Calculated properties

r2SCAN meta-GGA predicts that HgZnSSe (space group R3m) has a cell parameter a of 4.053 Å and a unit cell dimension c of 20.46 Å.
r2SCAN meta-GGA gives RuFeCoGa (space group F-43m, #216) a cell parameter a of 5.846 Å.